| Formula | Functional | Remark | Reaction energy for separately adsorbed reactants and products [eV] |
|---|---|---|---|
| dissociation of adsorbed MoO2Cl into adsorbed MoO2 and Cl on Mo(321) | optB88-vdW//rev-vdW-DF2 | this method puts whole depositions too far uphill | -0.92 |
| Ru(PF3)* → Ru* + PF3* on the Ru(0001) surface | rev-vdW-DF2 | this method puts whole depositions too far uphill; a bond is so stretched that an adsorbate may be little more than its pieces; a ligand is bound by another atom than usual | -0.04 |